RPBE run on SiGe5N8 (space group Pm) finished: calculated Eg = 2.50 eV
HSE06@PBE run on K4ZnP2 (space group C222_1), +3% equibiaxial strain in (001) finished: calculated Eg = 1.67 eV
PBE run on LaY3Al8 (space group C2/m) finished: calculated Eg = 0.00 eV
revPBE run on YVN2Br2 (space group R3m) finished: calculated Eg = 0.92 eV
r²SCAN+D3(BJ) run on InAg3O2 (space group Cmme), at p = 6 GPa finished: calculated Eg = 0.00 eV
HSE06@PBE run on cubic ZnS, -1% equibiaxial strain in (001) finished: calculated Eg = 3.42 eV [measured: unstrained ZnS (sphalerite, F-43m): band gap 3.6 eV (at Γ)]
PBEsol run on Ni6As2P (space group P-6), (0001) biaxial strain, ε∥ = +2.25%, ε⊥ = 0 finished: calculated Eg = 0.00 eV
HSE06@PBE run on HfZrS4, two-dimensional (2D) nanosheet finished: calculated Eg = 2.03 eV
vdW-DF2 run on VAsO5 (space group P-1) finished: calculated Eg = 1.30 eV
PBEsol run on Te3MoO12 (space group P4), on the lattice of W3MoO12 finished: calculated Eg = 0.46 eV
LDA run on In7AlP6As2 (space group Pm) finished: calculated Eg = 0.53 eV
r²SCAN+rVV10 run on SrBeTiPb2 (space group P4/nmm), constrained to the CaBeTiPb2 lattice finished: calculated Eg = 0.00 eV
WC run on SrGa2 (space group P6/mmm) finished: calculated Eg = 0.00 eV
PBE+D3(BJ) run on TaWSSe3 (space group P3m1), +1.5% equibiaxial strain in (0001) finished: calculated Eg = 0.00 eV
SCAN run on L10 PtCo (remark: not the ground state) finished: calculated Eg = 0.00 eV [measured: PtCo (phase not stated): band gap 0 eV (metallic, no gap)]
PBE0@PBE run on HfZrO4 (space group Pmmn), (001) biaxial strain, ε∥ = +1.5%, ε⊥ = 0 finished: calculated Eg = 6.75 eV
LDA run on tetragonal NaNbO3 (space group P4/mbm) finished: calculated Eg = 1.54 eV [measured: NaNbO3 (Pbcm): band gap 3.4 eV (approximate typical value)]
PBE+D3 run on In3GaAl2N6 (space group P3m1), P3m1-type order, 12% pairs of dissimilar atoms finished: calculated Eg = 0.48 eV
PBEsol run on RuIr2NbO8 (space group Cmm2), +1% biaxial strain in the (001) plane finished: calculated Eg = 0.00 eV
r2SCAN run on YTiO3 (space group R3c) finished: calculated Eg = 0.00 eV [measured: YTiO3 (perovskite, Pnma): band gap 1.0 eV (Mott insulator)]
PBE0@PBE run on NaLiTaNbO6 (space group R3), uniaxially strained by -0.5% along [1-100] finished: calculated Eg = 5.80 eV
HSE03 run on Ge2BiGaSe5 (space group P3m1) finished: calculated Eg = 0.42 eV
PBE run on Ge3Si (space group R3m), +2.4% equibiaxial strain in (11-20) finished: calculated Eg = 0.00 eV
HSE06@PBE run on HgZnCl4, two-dimensional (2D) nanosheet finished: calculated Eg = 4.02 eV
PBE run on ZnHgSeTe (space group R3m) finished: calculated Eg = 0.00 eV
PBE0 run on 6H-SiC (space group P6_3mc), initially P63mc finished: calculated Eg = 3.69 eV [measured: band gap 2.86 eV (α (mainly 6H), 298 K)]
PBE run on PtCoNiSi6 (space group P3m1) finished: calculated Eg = 0.00 eV
HSEsol run on Tl2FBr (space group P4/mmm) finished: calculated Eg = 1.93 eV
PBE run on TiCoSi (space group Pnma), uniaxially strained by +1.5% along [010] finished: calculated Eg = 0.00 eV
PBEsol run on NiCu2Zn (space group P4/mmm), uniaxially strained by +1.5% along [001] finished: calculated Eg = 0.00 eV
HSE06@PBE run on hexagonal InGaO3 (space group P63/mmc), +0.5% uniaxial strain along [0001] finished: calculated Eg = 3.12 eV [measured: unstrained InGaO3 (β-Ga2O3 type, C2/m): band gap 3.3 eV (approximate)]
PBE+D3(BJ) run on GeCuPF (space group P4/mmm) finished: calculated Eg = 0.00 eV